Calculated properties

crystal & space group & theory & volume [Å3/atom] \\
\hline
Hf$_{6}$CNO & P312, No. 149 & rev-vdW-DF2 & 15.4 \\